PdNiAu<sub>2</sub>Sn<sub>6</sub> in P2<sub>1</sub>/c, no. 14, (010)-oriented surface, d<sub>slab</sub> = 12.8 Å / r²SCAN+rVV10 / work function φ 4.39 eV
Cs<sub>2</sub>Rb<sub>2</sub>OAt<sub>2</sub> in I4/mmm, no. 139, (100)-oriented surface, d<sub>slab</sub> = 8.5 Å / HSE06 / electron affinity (EA) 1.86 eV